Simulation summary

| compound | case | theory | remark | energy relative to the polar Pca21 phase [meV per formula unit] |
|---|---|---|---|---|
| antipolar orthorhombic (Pbca) HfO2 with Zr on 75% of the cation sites, with the dopants filling adjacent cation planes in turn, normal to the polar phase's c axis | supercell of Zr24Hf8O64, σij = 0 for all components | PBEsol | not checked against measurements | -12.5 |
| non-polar orthorhombic (Pbcn) HfO2 with Ce on 6.25% of the cation sites, with the dopants filling adjacent cation planes in turn, normal to the polar phase's b axis | supercell of Hf30Ce2O64, σij = 0 for all components | PBEsol | not checked against measurements | 62.9 |
| monoclinic (P21/c) Hf0.5Zr0.5O2 with V on 12.5% of the cation sites and N on 6.25% of the anion sites | stress-free, one quasi-random Hf14Zr14V4O60N4 cell | LDA | not checked against measurements | -35.4 |
| tetragonal (P42/nmc) Hf0.5Zr0.5O2 doped with Ge on 3.12% of the cation sites, plus uncompensated vacancies on 3.12% of the O sites | cell and ions relaxed to zero stress, single Zr16Hf15GeO62 SQS cell | PBEsol | the same calculation in r2SCAN+rVV10 missed its lab check | 23.7 |
| antipolar orthorhombic (Pbca) Hf0.5Zr0.5O2 with Al on 6.25% of the cation sites and Ta on 6.25% of the cation sites | stress-free, one quasi-random Hf14Zr14Al2Ta2O64 cell | r²SCAN+rVV10 | not checked against measurements | 4.0 |
| tetragonal P42/nmc HfO2 with Co substituting 9.38% of the cation sites and charge-compensating vacancies on 4.69% of the O sites | cell and ions relaxed to zero stress, single Hf29Co3O61 SQS cell | r²SCAN+rVV10 | this method missed its lab check; the tetragonal cell is distorted, and is tetragonal only on average | -25.1 |
| co-substituted orthorhombic HfO2 (space group Pbcn, No. 60) with 6.25% Sc occupancy of the cation sites and 3.12% F occupancy of the anion sites | cell and ions relaxed to zero stress, single Hf30Sc2O62F2 SQS cell | LDA | not checked against measurements | 129.8 |
| m-ZrO2 (P21/c) with 12.5 cat.% Ge clustered on adjacent cation sites | supercell of Zr28Ge4O64, σij = 0 for all components | r²SCAN+rVV10 | not checked against measurements; the monoclinic phase is strongly distorted | -6.6 |
| tetragonal (P42/nmc) ZrO2 doped with Ge on 6.25% of the cation sites, plus uncompensated vacancies on 1.56% of the O sites | cell and ions relaxed to zero stress, single Zr30Ge2O63 SQS cell | r²SCAN+rVV10 | this method missed its lab check | -19.0 |
| Pbcn HfO2 with Sn on 6.25% of the cation sublattice and 1.56% of the O sublattice vacant, uncompensated | cell and ions relaxed to zero stress, single Hf30Sn2O63 SQS cell | r²SCAN+rVV10 | not checked against measurements | 53.9 |
| tetragonal (P42/nmc) Hf0.5Zr0.5O2 with Al on 3.12% of the cation sites and F on 1.56% of the anion sites | stress-free, one quasi-random Zr16Hf15AlO63F cell | LDA | the same calculation in r2SCAN+rVV10 missed its lab check | 26.2 |
| antipolar orthorhombic (Pbca) Hf0.5Zr0.5O2 with Ge on 6.25% of the cation sites | stress-free, one quasi-random Hf15Zr15Ge2O64 cell | PBEsol | not checked against measurements | 8.1 |
| lanthanum and fluorine co-doped monoclinic HfO2 (P21/c) with cation-site and anion-site dopant fractions of 3.12% and 1.56% respectively | cell and ions relaxed to zero stress, single Hf31LaO63F SQS cell | r2SCAN | not checked against measurements | -52.8 |
| antipolar Pbca polymorph of Hf0.5Zr0.5O2 co-substituted with gadolinium (6.25% of metal sites) and silicon (3.12% of metal sites) and compensated by oxygen vacancies (1.56% of oxygen sites) | cell and ions relaxed to zero stress, single Zr15Hf14Gd2SiO63 SQS cell | r2SCAN | not checked against measurements | -1.2 |
| tetragonal P42/nmc HfO2 with Ga substituting 18.8% of the cation sites and charge-compensating vacancies on 4.69% of the O sites | cell and ions relaxed to zero stress, single Hf26Ga6O61 SQS cell | HSE06 on r²SCAN+rVV10 geometries | the same calculation in r2SCAN+rVV10 missed its lab check; the tetragonal cell is distorted, and is tetragonal only on average | -50.3 |
| tetragonal (P42/nmc) ZrO2 doped with 3.12 at.% C (cation basis) | cell and ions relaxed to zero stress, single Zr31CO64 SQS cell | PBEsol | the same calculation in r2SCAN+rVV10 missed its lab check | 24.0 |
| ZrO2:Al,Ge (P21/c monoclinic), Al on 12.5% and Ge on 6.25% of cation sites, compensating vacancies on 3.12% of O sites | cell and ions relaxed to zero stress, single Zr26Al4Ge2O62 SQS cell | LDA | not checked against measurements; the polar phase is strongly distorted | -79.8 |
| Si-substituted ZrO2 (monoclinic, P21/c) with a Si cation fraction of 6.25% | cell and ions relaxed to zero stress, single Zr30Si2O64 SQS cell | r2SCAN | not checked against measurements | -43.4 |
| tetragonal (P42/nmc) HfO2 with La on 12.5% of the cation sites, Ge on 6.25% of the cation sites and compensating vacancies on 3.12% of the O sites | stress-free, one quasi-random Hf26La4Ge2O62 cell | HSE06 on r²SCAN+rVV10 geometries | the same calculation in r2SCAN+rVV10 missed its lab check; the polar phase is strongly distorted; the tetragonal cell is distorted, and is tetragonal only on average | -44.2 |
| antipolar orthorhombic (Pbca) HfO2 with Sr on 6.25% of the cation sites and compensating vacancies on 3.12% of the O sites, with the dopants filling adjacent cation planes in turn, normal to the polar phase's b axis | supercell of Hf30Sr2O62, σij = 0 for all components | LDA | not checked against measurements | -18.4 |
| antipolar orthorhombic (Pbca) ZrO2 doped with 18.8 cat.% Sb, charge-compensated by oxygen vacancies on 4.69% of the O sites | cell and ions relaxed to zero stress, single Zr26Sb6O61 SQS cell | HSE06 on r²SCAN+rVV10 geometries | not checked against measurements; a more distorted form of the stress-free antipolar phase is lower | 35.9 |
| HfO2:Al,Sc (P21/c monoclinic), Al on 3.12% and Sc on 3.12% of cation sites, compensating vacancies on 1.56% of O sites | cell and ions relaxed to zero stress, single Hf30AlScO63 SQS cell | PBEsol | not checked against measurements | -61.3 |
| antipolar ZrO2 (orthorhombic, Pbca, No. 61) with site occupancies of 6.25% Ga (cation) and 3.12% F (anion) | cell and ions relaxed to zero stress, single Zr30Ga2O62F2 SQS cell | r2SCAN | not checked against measurements | 7.9 |
| antipolar o-HfO2 (Pbca) with 6.25% of cation sites occupied by Sc and 6.25% by Ta | cell and ions relaxed to zero stress, single Hf28Sc2Ta2O64 SQS cell | r²SCAN+rVV10 | not checked against measurements | -18.2 |